r2SCAN meta-GGA gives the (331) face of Ni2CuAl (space group Fm-3m) a surface energy per unit area of 2.20 J m⁻². r2SCAN meta-GGA gives the (001) face of La8Ta7PO32 (space group P1) a surface energy per unit area of 0.97 J m⁻².